Simulation summary

With LDA, we obtain for Hg2TeF5 (Cm) an enthalpy of formation of -1.71 eV atom⁻¹.
Calculations on zinc blende ZnS (temperature: 300) with Boltzmann equation in r2SCAN yield an average lattice thermal conductivity at room temperature (r2SCAN) of 36.0 W/(m·K), a r2SCAN BTE phonon thermal conductivity κph in the direction of poorest heat conduction at room temperature of 35.96 W/(m·K), a κph anisotropy ratio (max/min, 300 K, r2SCAN-BTE) of 1.00, an average frequency-normalised phonon linewidth at room temperature (Boltzmann transport, r2SCAN) of 1.79 % and a wave-like tunneling fraction of the lattice thermal conductivity at room temperature from the Boltzmann transport equation with r2SCAN of 1.07 %. Measurements on it find a thermal conductivity of 26.6 W/(m K) (sphalerite).
Calculations on Zn2CrTa2O8 (P-1) with r2SCAN+U yield an enthalpy of formation of -2.54 eV atom⁻¹.
Calculations on NaNbTe2 (P63/mmc) with HSE yield a calculated band gap of 0.81 eV.